Simulation summary

* Sr4Ir4CdInSi2 (space group #107): AM05 (remark: doubtful: it includes the strain energy of another functional's geometry) E_form -0.44 eV atom⁻¹
* LaYCdZn (space group #99): DFT-PBEsol softest optical mode frequency at q = 0 (negative if unstable) 83.66 cm⁻¹